Formula, Case, Theory, Remark, d_min(Ir–Ir) [Å], Largest bond length d(Ir–Ir) [Å], Interatomic distance of the Ir-Mo bond (substrate to adsorbate) [Å]
clean Ir(111), "surface Ir atom (bonded to 9 Ir, and to Mo of the adsorbate; 0.2 Å above the adsorbate-free surface's top heavy atom) beside intact adsorbed MoF6, surface coverage 0.98 nm⁻²", r2SCAN+rVV10, "partly dissociated, with a bond stretched by over 18%", 2.71, 2.80, 2.37